DFT results

[LAK on r2SCAN geometries] 3C-SiC (F-43m) with Al on 6.25% of the C sites (3.0×10²¹ cm⁻³), periodic array of neutral dopants, at the undoped r2SCAN lattice, no spin-orbit coupling (remark: not checked against measurements; its carriers are neither clearly free nor bound; the valence band edge is ill-defined): calculated mean energy of the second-lowest minority-spin impurity band in the gap (above the valence band edge) = 1.40 eV, calculated bottom of the second-lowest minority-spin impurity band in the gap (above the valence band edge) = 1.04 eV, calculated top of the second-lowest minority-spin impurity band in the gap (above the valence band edge) = 1.74 eV, filling of the second-lowest minority-spin impurity band in the gap = 53 %, share on Al of the second-lowest minority-spin impurity band in the gap = 20 %, weight of the second-lowest minority-spin in-gap impurity band on the atoms neighboring Al = 31 %
[HSE06 on r2SCAN geometries] 4H polytype of SiC (P6₃mc) in which nitrogen occupies 1.56% of the silicon sites (7.6×10²⁰ dopants per cm³), periodic neutral impurity centers of C1h symmetry, pseudo-cubic site with a first shell of 4 C, pristine r2SCAN lattice vectors, non-SOC calculation (remark: not checked against measurements; another form is close in energy, and other methods may prefer it; the valence band edge is ill-defined): calculated mean energy of the second-lowest minority-spin impurity band in the gap (above the valence band edge) = 2.68 eV, calculated bottom of the second-lowest minority-spin impurity band in the gap (above the valence band edge) = 2.41 eV, calculated top of the second-lowest minority-spin impurity band in the gap (above the valence band edge) = 2.83 eV, filling of the second-lowest minority-spin impurity band in the gap = 0.0 %, share on N of the second-lowest minority-spin impurity band in the gap = 24 %, weight of the second-lowest minority-spin in-gap impurity band on the atoms neighboring N = 31 %
[TASK on r2SCAN geometries] 4H-SiC (P63mc) with Sb on 6.25% of the C sites (3.0×10²¹ cm⁻³), periodic array of neutral dopants, site beside 4 Si (hexagonal), at the undoped r2SCAN lattice, site symmetry 3m, no spin-orbit coupling (remark: not checked against measurements; another form is close in energy, and other methods may prefer it; the valence band edge is ill-defined): calculated mean energy of the second-lowest minority-spin impurity band in the gap (above the valence band edge) = 1.13 eV, calculated bottom of the second-lowest minority-spin impurity band in the gap (above the valence band edge) = 0.070 eV, calculated top of the second-lowest minority-spin impurity band in the gap (above the valence band edge) = 1.98 eV, filling of the second-lowest minority-spin impurity band in the gap = 99 %, share on Sb of the second-lowest minority-spin impurity band in the gap = 43 %, weight of the second-lowest minority-spin in-gap impurity band on the atoms neighboring Sb = 20 %
[TASK on r2SCAN geometries] 3C-SiC (F-43m) containing 1.8×10²¹ cm⁻³ of substitutional Al_C (3.7% of the C sublattice), periodic dopants in charge state q = 0, undoped lattice parameters from r2SCAN, w/o SOC (remark: not checked against measurements; the valence band edge is ill-defined): calculated mean energy of the second-lowest minority-spin impurity band in the gap (above the valence band edge) = 1.65 eV, calculated bottom of the second-lowest minority-spin impurity band in the gap (above the valence band edge) = 1.32 eV, calculated top of the second-lowest minority-spin impurity band in the gap (above the valence band edge) = 2.01 eV, filling of the second-lowest minority-spin impurity band in the gap = 53 %, share on Al of the second-lowest minority-spin impurity band in the gap = 20 %, weight of the second-lowest minority-spin in-gap impurity band on the atoms neighboring Al = 31 %
[r2SCAN] 4H polytype of SiC (P6₃mc) in which gallium occupies 1.56% of the carbon sites (7.6×10²⁰ dopants per cm³), periodic supercell, dopant charge state q = 0, h site next to 4 Si, undoped r2SCAN cell parameters, site point group 3m, SOC not included (remark: not checked against measurements; another form is close in energy, and other methods may prefer it): calculated mean energy of the second-lowest minority-spin impurity band in the gap (above the valence band edge) = 1.22 eV, calculated bottom of the second-lowest minority-spin impurity band in the gap (above the valence band edge) = 0.95 eV, calculated top of the second-lowest minority-spin impurity band in the gap (above the valence band edge) = 1.43 eV, filling of the second-lowest minority-spin impurity band in the gap = 50 %, share on Ga of the second-lowest minority-spin impurity band in the gap = 31 %, weight of the second-lowest minority-spin in-gap impurity band on the atoms neighboring Ga = 25 %
[HSE06 on r2SCAN geometries] 4H-SiC (P63mc) with N on 2.78% of the Si sites (1.3×10²¹ cm⁻³), periodic array of neutral dopants, site beside 4 C (quasi-cubic), at the undoped r2SCAN lattice, site symmetry m, no spin-orbit coupling (remark: not checked against measurements; another form is close in energy, and other methods may prefer it; the valence band edge is ill-defined): calculated mean energy of the second-lowest minority-spin impurity band in the gap (above the valence band edge) = 2.65 eV, calculated bottom of the second-lowest minority-spin impurity band in the gap (above the valence band edge) = 2.25 eV, calculated top of the second-lowest minority-spin impurity band in the gap (above the valence band edge) = 2.95 eV, filling of the second-lowest minority-spin impurity band in the gap = 0.0 %, share on N of the second-lowest minority-spin impurity band in the gap = 25 %, weight of the second-lowest minority-spin in-gap impurity band on the atoms neighboring N = 30 %
[TASK on r2SCAN geometries] 3C-SiC (F-43m) containing 1.5×10²¹ cm⁻³ of substitutional In_C (3.12% of the C sublattice), periodic dopants in charge state q = 0, undoped lattice parameters from r2SCAN, w/o SOC (remark: not checked against measurements): calculated mean energy of the second-lowest minority-spin impurity band in the gap (above the valence band edge) = 2.05 eV, calculated bottom of the second-lowest minority-spin impurity band in the gap (above the valence band edge) = 1.92 eV, calculated top of the second-lowest minority-spin impurity band in the gap (above the valence band edge) = 2.29 eV, filling of the second-lowest minority-spin impurity band in the gap = 51 %, share on In of the second-lowest minority-spin impurity band in the gap = 32 %, weight of the second-lowest minority-spin in-gap impurity band on the atoms neighboring In = 25 %
[TASK on r2SCAN geometries] 4H polytype of SiC (P6₃mc) in which aluminum occupies 1.56% of the carbon sites (7.6×10²⁰ dopants per cm³), periodic supercell, dopant charge state q = 0, h site next to 4 Si, undoped r2SCAN cell parameters, site point group 3m, SOC not included (remark: not checked against measurements; another form is close in energy, and other methods may prefer it): calculated mean energy of the second-lowest minority-spin impurity band in the gap (above the valence band edge) = 1.54 eV, calculated bottom of the second-lowest minority-spin impurity band in the gap (above the valence band edge) = 1.27 eV, calculated top of the second-lowest minority-spin impurity band in the gap (above the valence band edge) = 1.75 eV, filling of the second-lowest minority-spin impurity band in the gap = 50 %, share on Al of the second-lowest minority-spin impurity band in the gap = 20 %, weight of the second-lowest minority-spin in-gap impurity band on the atoms neighboring Al = 31 %